First-principles data

Within HSE, the La–H complex (La<sub>Ca</sub>–H<sub>i</sub>) in fluorite CaF<sub>2</sub> (remark: La_Ca–H_i(+2) is lower with its parts further apart) is found to have an E<sub>b</sub> for (La<sub>Ca</sub>-H<sub>i</sub>)<sup>••</sup> from La<sub>Ca</sub><sup>•</sup> + H<sub>i</sub><sup>•</sup> (energy released on pairing) of -1.26 eV.